1. CoCp2 adsorbed on hydroxylated monoclinic HfO2(001), with 7.6 bridging OH per nm², coverage 0.95 per nm², intact: r2SCAN+rVV10 shortest bond from adsorbate H to surface Hf 2.60 Å, largest change in Co-C bond length on adsorption -0.051 Å, largest change in C-C bond length on adsorption 0.026 Å